## tetragonal LaPt<sub>3</sub>P [P4mm, tetragonal]
PBEsol results
lowest ω<sub>opt</sub>(Γ) (< 0 if imaginary): 80.50 cm-1
basal-plane ρ<sub>e</sub>-ph at 300 K: 40.60 micro-ohm cm
phonon-limited electrical resistivity ρ<sub>c</sub> at 300 K: 31.34 micro-ohm cm
total EPC strength λ: 0.451
mean free path l<sub>e</sub> of conduction electrons at 300 K: 5.022 nm

## Cs2SiCl5I [I4mm]
N12 results
lowest ω<sub>opt</sub>(Γ) (< 0 if imaginary): 29.14 cm-1
relative permittivity ε<sub>r</sub> (electronic contribution, averaged over directions): 2.729
long-wavelength index of refraction (isotropic average): 1.652
birefringence (n<sub>e</sub> − n<sub>o</sub>): 0.033

## tetragonal Sc<sub>3</sub>Ir<sub>2</sub>In [P4/mmm, tetragonal]
HSE06 results
lowest ω<sub>opt</sub>(Γ) (< 0 if imaginary): 69.78 cm-1

## orthorhombic copper(II) telluride, (001) biaxial strain, ε = +1.5%
r2SCAN+D3(BJ) results
lowest ω<sub>opt</sub>(Γ) (< 0 if imaginary): 74.92 cm-1

## tetragonal V<sub>2</sub>MoRu [P4/mmm, tetragonal]
vdW-DF2 results
lowest ω<sub>opt</sub>(Γ) (< 0 if imaginary): 118.9 cm-1

## monoclinic ordered Zr<sub>0.5</sub>Ti<sub>0.5</sub>VN [Pm, monoclinic]
PBEsol results
lowest ω<sub>opt</sub>(Γ) (< 0 if imaginary): 149.0 cm-1
total EPC strength λ: 0.379
mean free path l<sub>e</sub> of conduction electrons at 300 K: 3.297 nm

## monoclinic TlCl<sub>2</sub>Br [Cm, monoclinic], under an applied pressure of 1.5 GPa
SevenNet-l3i5+D3(BJ) (machine-learned potential) results
lowest ω<sub>opt</sub>(Γ) (< 0 if imaginary): 30.85 cm-1

## β-tungsten monoboride [Cmcm, orthorhombic], -0.5% uniaxial strain parallel to [001]
r2SCAN results
lowest ω<sub>opt</sub>(Γ) (< 0 if imaginary): 153.8 cm-1

## rhombohedral Ag<sub>2</sub>GeCdCl<sub>6</sub> [R3, rhombohedral]
r2SCAN results
lowest ω<sub>opt</sub>(Γ) (< 0 if imaginary): 34.69 cm-1

## triclinic KAgMgSeS [P-1, triclinic]
r2SCAN results
lowest ω<sub>opt</sub>(Γ) (< 0 if imaginary): 19.17 cm-1
relative permittivity ε<sub>r</sub> (electronic contribution, averaged over directions): 4.164
long-wavelength index of refraction (isotropic average): 2.041

## Sc4BiSb3Te4 [I4mm], on the lattice of Sc4BiSb3Se4
PET-OMat-S (machine-learned potential) results
lowest ω<sub>opt</sub>(Γ) (< 0 if imaginary): 52.80 cm-1

## tetragonal yttrium niobate [I4<sub>1</sub>/amd, tetragonal]
r2SCAN results
lowest ω<sub>opt</sub>(Γ) (< 0 if imaginary): 87.25 cm-1
Tr(κ<sub>L</sub>)/3 at 300 K: 3.576 W/(m·K)
300 K lattice thermal conductivity (LTC) transverse to the c axis: 3.464 W/(m·K)
c-axis phonon thermal conductivity κ<sub>ph</sub> at T = 300 K: 3.801 W/(m·K)
κ<sub>l</sub>,avg (300 K, no isotope scattering): 3.578 W/(m·K)

## trigonal K<sub>3</sub>HCl<sub>2</sub> [P-3m1, trigonal]
r2SCAN results
lowest ω<sub>opt</sub>(Γ) (< 0 if imaginary): 68.13 cm-1
relative permittivity ε<sub>r</sub> (electronic contribution, averaged over directions): 2.342
long-wavelength index of refraction (isotropic average): 1.530
birefringence (n<sub>e</sub> − n<sub>o</sub>): -0.002

## tetragonal Zn<sub>2</sub>Sc<sub>2</sub>Zr [I4/mmm, tetragonal]
HSE06 results
lowest ω<sub>opt</sub>(Γ) (< 0 if imaginary): 101.6 cm-1

## tetragonal Ba<sub>4</sub>Hf<sub>3</sub>PbO<sub>12</sub> [P4/mmm, tetragonal]
MACE-MPA-0 (machine-learned potential) results
lowest ω<sub>opt</sub>(Γ) (< 0 if imaginary): 49.23 cm-1

## monoclinic Zn<sub>2</sub>SnTe<sub>2</sub>Se<sub>2</sub> [P2, monoclinic], under an applied pressure of 4 GPa
PET-MAD-S 1.6 (machine-learned potential) results
lowest ω<sub>opt</sub>(Γ) (< 0 if imaginary): 51.33 cm-1

## rhombohedral ordered InP<sub>0.5</sub>As<sub>0.5</sub> [R3m, rhombohedral]
GFN1-xTB (tight binding) results
lowest ω<sub>opt</sub>(Γ) (< 0 if imaginary): 17.16 cm-1

## monoclinic ordered CuGaSe<sub>0.5</sub>Te<sub>1.5</sub> [C2, monoclinic], (001) biaxial strain, ε = -1.2%
HSE06 results
lowest ω<sub>opt</sub>(Γ) (< 0 if imaginary): 57.92 cm-1

## hexagonal MoIr<sub>3</sub> [P6<sub>3</sub>/mmc, hexagonal], (11-20) biaxial strain, ε = +2.4%
PBEsol results
lowest ω<sub>opt</sub>(Γ) (< 0 if imaginary): 96.40 cm-1

## orthorhombic Mg<sub>3</sub>TaN<sub>3</sub> [Cmcm, orthorhombic], (100) biaxial strain, ε<sub>∥</sub> = +2%, ε<sub>⊥</sub> = 0
MACE-MPA-0 (machine-learned potential) results
lowest ω<sub>opt</sub>(Γ) (< 0 if imaginary): 34.28 cm-1

## rock-salt indium(III) nitride [Fm-3m, cubic], +3% uniaxial strain parallel to [110]
optB88-vdW results
lowest ω<sub>opt</sub>(Γ) (< 0 if imaginary): 198.8 cm-1

## tetragonal AgCuHgSiSe<sub>4</sub> [I-4, tetragonal]
PET-OMat-S (machine-learned potential) results
lowest ω<sub>opt</sub>(Γ) (< 0 if imaginary): 27.86 cm-1

## monoclinic KRbLaYTe<sub>4</sub> [P2/m, monoclinic], (001) biaxial strain, ε<sub>∥</sub> = +1.6%, ε<sub>⊥</sub> = 0
PBEsol results
lowest ω<sub>opt</sub>(Γ) (< 0 if imaginary): 45.41 cm-1

## orthorhombic Mo<sub>2</sub>B<sub>3</sub> [Imm2, orthorhombic]
PBEsol results
lowest ω<sub>opt</sub>(Γ) (< 0 if imaginary): 190.3 cm-1